{"compound": "cubic LiF(210) slab", "space_group": "Fm3̄m", "system": "16.1 Å slab, cut between atomic planes 0.89 Å apart, with Li and F outermost on both sides, reconstructed in a cell of 3.99 × 8.92 Å", "method": "r2SCAN", "remark": "may be a surface state", "ionisation potential (vacuum level minus highest occupied level) [eV]": 8.14}
{"compound": "cubic CaO(110) slab", "space_group": "Fm3̄m", "system": "15.2 Å slab, relaxed in the 1×1 cell, cut between atomic planes 1.69 Å apart, with Ca and O outermost on both sides", "method": "r2SCAN", "remark": "may be a surface state", "ionisation potential (vacuum level minus highest occupied level) [eV]": 3.76}